Calculated properties

a bilayer of WSiGeN4 (N-Ge-N-W-N-Si-N from the bottom) on MoSi2N4 sliding from AbBcBbA BcCaCcB to AbBcBbA CaAbAaC stacking (stacking listed bottom to top, anions in uppercase, layers strained to a common in-plane lattice constant) was studied in HSE06-D3(BJ) on r²SCAN+rVV10 geometries (remark: not checked against measurements), where its change in the electrostatic potential step (top vacuum minus bottom vacuum) equals -219.6 mV and its switchable 2D sheet polarization (half the size of the change in dipole per area normal to the plane) equals 0.972 pC/m.